HSE06 on r²SCAN geometries run on amorphous InGaZnO4 of low density (4.75 g/cm³), O atom (of a hydroxyl; neighbours Ga at 1.82 Å (which has 4 O), In at 2.24 Å (6 O); H at 1.006 Å; 1.01 Å from the defect) at interstitial H (charge -1; as a hydroxyl; nearest metals Ga at 2.4 Å, In at 2.5 Å, In at 2.6 Å, In at 2.8 Å and Ga at 3.0 Å) (remark: such values missed their lab check; a learned potential made the glass; it may ionize in a larger cell; metals trap two of the electrons, and in HSE06 such forms are almost never as stable as charge +1) finished: ¹⁷O quadrupolar coupling constant C_Q = 5.55 MHz, quadrupolar asymmetry parameter η_Q = 0.74
transition-state theory on ωB97M-V//r²SCAN+rVV10 run on amorphous SiO2 surface bearing 4.1 OH groups per nm², reaction O-H* + SiMe2(tBu)(NMe2) → O-SiMe2(tBu)* + HNMe2 (SiMe2(tBu)(NMe2) = (tert-butyl)(dimethylamino)dimethylsilane), 1.45 nm² periodic slab, gas held at 10 Pa (remark: not checked against measurements; one patch of a glass that a learned potential made; the slab has a lower form) finished: log10 k_des (k_des in s⁻¹) for the gaseous product at 250 °C = 13.0